{"compound": "Tm6TaO12", "space_group": "R-3", "method": "r²SCAN", "ΔHf [eV/atom]": -3.8}
{"compound": "Rb4SnO4", "space_group": "P21/c", "method": "r²SCAN", "elastic shear modulus [GPa]": 8, "Young's modulus of elasticity [GPa]": 23}
{"compound": "A15 Ta3Sn", "method": "r²SCAN", "net magnetic moment μ [Bohr magnetons per atom]": 0.0}
{"compound": "YZrRu", "space_group": "Pnma", "method": "PBEsol", "crystal density [g/cm^3]": 7.28, "formation energy ΔEcp relative to the most competing phases [meV/atom]": 66, "electronic DOS g(EF) [per eV per atom]": 0.89}
{"compound": "PbPd3O8", "space_group": "Pm", "method": "HSE06", "computed minimum direct band gap [eV]": 1.94}
{"compound": "Sc4Os7Ge6", "space_group": "Im-3m", "method": "r²SCAN", "ΔHf [eV/atom]": -0.5}
{"compound": "Sr3Pb2Ti6SnO18", "space_group": "Amm2", "method": "r²SCAN", "crystal density [g/cm^3]": 5.82, "formation energy ΔEcp relative to the most competing phases [meV/atom]": 23, "cohesive energy per atom [eV/atom]": 6.10}
{"compound": "TiO(SeO3)", "space_group": "C2/m", "method": "r²SCAN", "high-frequency relative permittivity": 4.79}
{"compound": "Na3Li(CN2)2", "space_group": "R-3", "method": "r²SCAN", "elastic shear modulus [GPa]": 17, "Young's modulus of elasticity [GPa]": 44}
{"compound": "MnIrSn", "space_group": "F-43m", "method": "r²SCAN", "net magnetic moment μ [Bohr magnetons per atom]": 0.0}
{"compound": "Zn5Sn3VN9", "space_group": "P21", "method": "HSE06", "computed minimum direct band gap [eV]": 2.21}
{"compound": "Ti6Ga2O", "space_group": "Fm-3m", "method": "HSE06", "computed energy band gap [eV]": 0.3}
{"compound": "MgAuZn", "space_group": "P4/nmm", "method": "r²SCAN", "volume [Å3/atom]": 18}
{"compound": "Mn2Fe3Ni3", "space_group": "P-4m2", "method": "r²SCAN", "ΔHf [eV/atom]": -0.1}
{"compound": "Y2Cu2O5", "space_group": "Pnma", "method": "r2SCAN+U", "crystal density [g/cm^3]": 5.16, "formation energy ΔEcp relative to the most competing phases [meV/atom]": 49}
{"compound": "Y9Sn4Se10", "space_group": "C2/m", "method": "r2SCAN, for the best-conducting or the mean polarisation", "remark": "above a zero of ε1 at 1.20 eV that is too damped to count", "lowest plasmon energy (best-conducting or mean polarization) [eV]": 16.14}